| Compound | Symmetry | Method | me* [m_0] |
|---|---|---|---|
| Mg3S2Se | I-4m2 | PBEsol | 0.23 |